First-principles data

- L12 TaIr3 [Pm-3m], bismuth-on-tantalum substitution (BiTa), 1 in 8: LDA (remark: doubtful: it includes the strain energy of another functional's geometry) substitution energy 4.44 eV
- RuCu3Al6 [P3m1], Sn substituting for Al (site 3 of 6), 1 in 24: PBEsol substitution energy 0.66 eV
- RbNaS [P4/nmm], cadmium-on-sodium substitution (CdNa), 1 in 8: PBEsol substitution energy 1.86 eV
- ordered Sn0.2Ge0.4Si0.4 [P-1], lead-on-tin substitution (PbSn), 1 in 6: HSE06 (remark: doubtful: it includes the strain energy of another functional's geometry) substitution energy 0.62 eV
- ordered In0.25Ga0.75N [R3m], zinc-on-indium substitution (ZnIn), 1 in 4: r2SCAN substitution energy 0.63 eV
- Y2CuGa [P4/mmm], mercury-on-gallium substitution (HgGa), 1 in 8: PET-OMAD-S (machine-learned potential) substitution energy 0.22 eV
- anticotunnite dimagnesium silicide, arsenic-on-silicon substitution (AsSi), 1 in 16: HSE06 substitution energy -1.56 eV
- SnGe3Se3Te [R3m], gallium-on-tin substitution (GaSn), 1 in 4: r2SCAN+SOC (remark: doubtful: it includes the strain energy of another functional's geometry) substitution energy 0.10 eV